diamond cubic elemental silicon (Fd-3m), defect pair of a N substitutional and a S substitutional (NSi–SSi), charge 0, spin 1/2, about C3v symmetry, nucleus: S with 3 Si at 2.31 Å, part of the defect, 2.31 Å from the atom with the most spin by r2SCAN on HSE06 geometries (remark: the cell is far too small for this state; sensitive to the k-mesh) → ³³S NQCC 24.7 MHz, atomic spin population (Voronoi partitioning) 0.025 electrons